Computed values

r2SCAN+rVV10 gives Im-3m Cr(100) on Fm-3m Pd(100), fit 4 an ideal work of separation of 3.78 J/m^2, a shortest distance across the interface of 2.43 Å and a ΔΦ (Cr relative to Pd) of -1.34 eV.

r2SCAN+rVV10 gives a film of tetragonal V3B2(100) on monoclinic AlGa3N4(010) [wurtzite (11-20)] (remark: this method failed a lab check: work of separation) an ideal work of separation of 3.25 J/m^2.

r2SCAN+rVV10 gives a film of tetragonal ZnAl2Se4(100) on cubic Si(100) an ideal work of separation of 1.26 J/m^2, a shortest distance across the interface of 2.29 Å and an interface dipole of 1.05 eV.

r2SCAN+rVV10 predicts that a film of tetragonal TaAs(101) on rhombohedral CsICl2(11-20) (remark: this method failed a lab check: work of separation) has an ideal work of separation of 1.35 J/m^2.

r2SCAN+rVV10 predicts that a film of tetragonal Pt2Si(100) on tetragonal Zr3GeO8(103) (remark: this method failed a lab check: work of separation) has an ideal work of separation of 1.74 J/m^2.

r2SCAN+rVV10 gives a film of orthorhombic Bi2TeO5(100) on cubic GaAs(110) an ideal work of separation of 0.405 J/m^2, a shortest distance across the interface of 1.99 Å and an interface dipole of -1.20 eV.

r2SCAN+rVV10 gives a film of cubic NbIr3(100) on cubic Ag(100) an ideal work of separation of 3.27 J/m^2, a shortest distance across the interface of 2.72 Å and a ΔΦ (NbIr3 relative to Ag) of 0.747 eV.

r2SCAN+rVV10 gives a film of cubic Mg3P2(110) on tetragonal BaTe2(112) an ideal work of separation of 0.692 J/m^2, a shortest distance across the interface of 2.53 Å and an interface dipole of 0.413 eV.

r2SCAN+rVV10 predicts that a film of tetragonal Sn(100) on trigonal TiTe2(0001) has an ideal work of separation of 0.496 J/m^2, a shortest distance across the interface of 3.24 Å and a ΔΦ (Sn relative to TiTe2) of -0.854 eV.

r2SCAN+rVV10 predicts that Imma Ca3GeO(121) on Fd-3m Si(110), fit 2 has an ideal work of separation of 1.63 J/m^2, a shortest distance across the interface of 2.56 Å and an interface dipole of -2.84 eV.

r2SCAN+rVV10 predicts that a film of cubic Cu(111) on hexagonal AcCl3(10-10) (remark: this method failed a lab check: work of separation) has an ideal work of separation of 0.410 J/m^2.

r2SCAN+rVV10 gives a film of hexagonal MoTe2(0001) on orthorhombic SrCO3(001) an ideal work of separation of 0.307 J/m^2, a shortest distance across the interface of 3.31 Å and an interface dipole of 0.450 eV.

r2SCAN+rVV10 predicts that W(110) on ThO2(111) (fluorite structure) (remark: this method failed a lab check: a work of adhesion's change between two substrates) has an ideal work of separation of 1.56 J/m^2, a work of adhesion (lesser of the work of separation and twice the metal surface energy) of 1.56 J/m^2 and an equilibrium wetting angle θ_eq of 127 °.

r2SCAN+rVV10 predicts that a film of monoclinic NbAs2(001) on hexagonal MnSb(10-10) has an ideal work of separation of 1.35 J/m^2, a shortest distance across the interface of 2.43 Å and a ΔΦ (NbAs2 relative to MnSb) of 0.473 eV.

r2SCAN+rVV10 gives a film of tetragonal CuAlS2(110) on TiO2(101) [I41/amd] an ideal work of separation of 1.24 J/m^2, a shortest distance across the interface of 1.77 Å and an interface dipole of 0.326 eV.

r2SCAN+rVV10 gives R-3m As(0001) on P63/mmc MoSe2(0001) (remark: this method failed a lab check: work of separation) an ideal work of separation of 0.297 J/m^2.